SrFeGaP (strontium iron gallium phosphide) (P4/nmm); DFT-r2SCAN; electron occupation of the 3d subshell per iron atom: 6.8; Fe 3d-band center vs. E_F (occupied states): -2.89 eV; electron occupation of the 4s subshell per gallium atom: 1.3; Ga 4s-band center vs. E_F (occupied states): -5.81 eV; electron occupation of the 4p subshell per gallium atom: 2.2; Ga 4p-band center vs. E_F (occupied states): -2.61 eV
Nd₃OsO₇ (neodymium osmium oxide) (Cmcm); DFT-r2SCAN; electron occupation of the 5d subshell per neodymium atom: 1.2; VBM-referenced center of mass of the occupied Nd 5d partial DOS: -3.32 eV; electron occupation of the 5d subshell per osmium atom: 5.3; VBM-referenced center of mass of the occupied Os 5d partial DOS: -4.23 eV; electron occupation of the 2p subshell per oxygen atom: 4.9; VBM-referenced center of mass of the occupied O 2p partial DOS: -3.05 eV
LaY₂Co₂ intermetallic (C2/c); DFT-r2SCAN; electron occupation of the 5d subshell per lanthanum atom: 2.7; La 5d-band center vs. E_F (occupied states): -1.61 eV; electron occupation of the 4f subshell per lanthanum atom: 0.2; La 4f-band center vs. E_F (occupied states): -1.14 eV; electron occupation of the 4d subshell per yttrium atom: 2.0; Y 4d-band center vs. E_F (occupied states): -1.69 eV
RbCuCl3 (C2/c); r2SCAN+U; electron occupation of the 4p subshell per rubidium atom: 6.0; VBM-referenced center of mass of the occupied Rb 4p partial DOS: -8.96 eV; electron occupation of the 3d subshell per copper atom: 9.3; VBM-referenced center of mass of the occupied Cu 3d partial DOS: -3.30 eV; electron occupation of the 3p subshell per chlorine atom: 5.6; VBM-referenced center of mass of the occupied Cl 3p partial DOS: -1.72 eV
KNaHfF6 (P-31c); DFT-r2SCAN; electron occupation of the 3p subshell per potassium atom: 6.0; VBM-referenced center of mass of the occupied K 3p partial DOS: -8.46 eV; electron occupation of the 5d subshell per hafnium atom: 1.4; VBM-referenced center of mass of the occupied Hf 5d partial DOS: -1.83 eV; electron occupation of the 2p subshell per fluorine atom: 5.6; VBM-referenced center of mass of the occupied F 2p partial DOS: -0.84 eV
LaMg₅Ga₂ intermetallic (Immm); DFT-r2SCAN; electron occupation of the 4p subshell per gallium atom: 3.5; Ga 4p-band center vs. E_F (occupied states): -2.08 eV
RbSrHgBr₅ (rubidium strontium mercury bromide) (C2/c); r2SCAN+rVV10; electron occupation of the 4p subshell per rubidium atom: 6.0; VBM-referenced center of mass of the occupied Rb 4p partial DOS: -9.04 eV; electron occupation of the 5d subshell per mercury atom: 10; VBM-referenced center of mass of the occupied Hg 5d partial DOS: -5.34 eV; electron occupation of the 4p subshell per bromine atom: 5.7; VBM-referenced center of mass of the occupied Br 4p partial DOS: -1.01 eV
La₂(C₃H₂O₆)₃·6H₂O (R32); r2SCAN+rVV10; electron occupation of the 2p subshell per carbon atom: 1.8; VBM-referenced center of mass of the occupied C 2p partial DOS: -6.04 eV; electron occupation of the 2p subshell per oxygen atom: 4.7; VBM-referenced center of mass of the occupied O 2p partial DOS: -3.49 eV
K3Ce2PaTe6 (C2/m); r2SCAN+rVV10; electron occupation of the 5f subshell per protactinium atom: 2.0; Pa 5f-band center vs. E_F (occupied states): -0.76 eV; electron occupation of the 5s subshell per tellurium atom: 1.7; Te 5s-band center vs. E_F (occupied states): -11.61 eV; electron occupation of the 5p subshell per tellurium atom: 4.7; Te 5p-band center vs. E_F (occupied states): -3.21 eV
C₈H₁₄N₂O₅ (Cc); r2SCAN+rVV10; electron occupation of the 2p subshell per carbon atom: 2.5; VBM-referenced center of mass of the occupied C 2p partial DOS: -5.29 eV; electron occupation of the 1s subshell per hydrogen atom: 0.6; VBM-referenced center of mass of the occupied H 1s partial DOS: -5.78 eV; electron occupation of the 2p subshell per oxygen atom: 4.7; VBM-referenced center of mass of the occupied O 2p partial DOS: -4.09 eV
C₃₂H₂₄N₂O₂ (P1̄); r2SCAN+rVV10; electron occupation of the 2p subshell per carbon atom: 2.8; VBM-referenced center of mass of the occupied C 2p partial DOS: -5.32 eV; electron occupation of the 1s subshell per hydrogen atom: 0.7; VBM-referenced center of mass of the occupied H 1s partial DOS: -6.17 eV; electron occupation of the 2p subshell per oxygen atom: 4.1; VBM-referenced center of mass of the occupied O 2p partial DOS: -4.93 eV
C₈H₇BrN₄ (Pca2₁); r2SCAN+rVV10; electron occupation of the 2p subshell per carbon atom: 2.8; VBM-referenced center of mass of the occupied C 2p partial DOS: -4.74 eV; electron occupation of the 1s subshell per hydrogen atom: 0.7; VBM-referenced center of mass of the occupied H 1s partial DOS: -5.51 eV; electron occupation of the 2p subshell per nitrogen atom: 3.1; VBM-referenced center of mass of the occupied N 2p partial DOS: -4.34 eV